r²SCAN with HSE06 band edges gives S on O's site in In2O(PO4) in P-1 (site 2i at 0.26 0.99 0.04, in the growth that favours it most) a formation energy with Fermi level in mid gap of 1.34 eV. r²SCAN gives ordered Hf$_{0.5}$Ti$_{0.5}$O$_2$(010) surface in P$\bar{1}$, no. 2 (outermost layer O, subsurface O and Ti) a surface energy of 1.54 J/m2. PBE0 predicts that a C-for-O substitution paired with an interstitial Li atom in alpha-quartz SiO$_2$ in P3$_2$21, no. 154 has a transition level above valence band (0/-1) of 4.73 eV. r²SCAN gives the (013) surface of Co2Si in Pnma (ending in Co2Si over Co2Si) a tensile surface stress averaged over directions of 2.0 N/m. r²SCAN with HSE06 band edges predicts that Al on Ti's site in orthorhombic Y2TiO5 in Pnma has a zero phonon line (electron capture at charge 0) of 3.92 eV, a relaxation energy (electron capture at charge 0) of 1.28 eV, a mean phonon energy (electron capture at charge 0) of 59 meV, a lower bound on the Huang Rhys factor (electron capture at charge 0) of 21.8, a classical barrier to nonradiative capture (electron capture at charge 0) of 1.36 eV and an emission peak if radiative (electron capture at charge 0) of 2.64 eV. r²SCAN predicts that Fe$_5$B$_2$P(101) surface in I4/mcm, no. 140 (outermost layer Fe, subsurface B) has a work function of 4.42 eV. HSE06 predicts that a Si-for-In substitution paired with a missing In atom in zinc-blende InP in F$\bar{4}$3m, no. 216 (remark: Si_In–v_In can rearrange into a lower defect) has a net spin moment (charge -1) of 1 μB and a net spin moment (charge -2) of 0 μB. r²SCAN with HSE06 band edges predicts that a F-for-O substitution in Al$_4$CO$_4$ in Cmc2$_1$, no. 36 (site 4a at 0 0.44 0.7, in the growth that favours it most) has a formation energy with Fermi level in mid gap of 0.22 eV.